PBE gives monoclinic Mg8S6SeTe (Cm, #8) a cell volume per atom of 25.3 A^3/atom. r2SCAN gives a Li_i^× center in trigonal GaAl5Sb6 (P3m1, #156) (supercell size: 36 atoms, reference: pure elements) a ΔEf of 0.46 eV. PBE predicts that hexagonal TiNbAlC (11-20) (P-6m2, #187) (film thickness 6.1 Å) has a WF of 3.36 eV. r2SCAN predicts that an O_i^× center in tetragonal PdAu3 (I4/mmm, #139) (32 atoms per supercell) has a D(E) averaged from about 0.4 eV below to about 0.4 eV above EF of 0.321 states/eV per atom. PET-OMat-S (machine-learned potential) gives Ni2P (P-62m) a formation enthalpy of -0.51 eV/atom. Measurements on it find a formation enthalpy of -44.17 kcal/mol (298 K). LDA gives a Te_Ge^× center (next to 6 Te) in trigonal SnGe2SeTe2 (P3m1, #156) (supercell size: 24 atoms, reference: pure elements) a ΔEf of 1.34 eV. PBE predicts that a Si_Ge^× center (site 4 of 5) in rhombohedral ordered Sn0.125Ge0.625Si0.25 (R3m, #160) (32 atoms per supercell) has a D(E) averaged from about 0.4 eV below to about 0.4 eV above EF of 0.079 states/eV per atom. SevenNet-0 (machine-learned potential) predicts that hexagonal CoCu (11-20) (P-6m2, #187) (film thickness 4.9 Å) has a γ_surf of 1.99 J/m^2. PBE predicts that orthorhombic Mg14SiGeN12 (I222, #23) has a cell volume per atom of 11.8 A^3/atom. WC predicts that the (11-20) surface of AuAg (R-3m) (7.3 Å film) (remark: doubtful: it includes the strain energy of another functional's geometry) has a γ_surf of 1.19 J/m^2. PBE predicts that the (110) surface of RuNiAl2 (P4/mmm) (8.4 Å film) (remark: doubtful: it includes the strain energy of another functional's geometry) has a γ_surf of 1.93 J/m^2. HSEsol predicts that a two-dimensional (2D) nanosheet of rhombohedral GeBi2S2Te2 (R3m, #160) (thickness of 2 layers) (remark: doubtful) has an ionization potential of 5.43 eV. r2SCAN gives orthorhombic TiGeSi (Fdd2, #43) a D(E) averaged from about 0.4 eV below to about 0.4 eV above EF of 0.331 states/eV per atom. PBEsol gives C15 ZrV2 (Fd-3m, #227) a D(E) averaged from about 0.4 eV below to about 0.4 eV above EF of 1.701 states/eV per atom. PET-OMat-S (machine-learned potential) predicts that BaHfCCl (R3m) has a formation enthalpy of -0.86 eV/atom. PBEsol predicts that tetragonal AuCuIn4 (100) (I422, #97) (film thickness 6.8 Å) has a WF of 4.18 eV.